crystal; system; method; zero-point energy correction to the transition-state energy relative to the separated reactants [eV]
clean Cu(111) surface; "reaction HfCp2Me2 → C12H15Hf* + H* (by C-H scission; HfCp2Me2 = bis(cyclopentadienyl)dimethylhafnium), cell footprint 0.88 nm²"; r2SCAN+rVV10; -0.23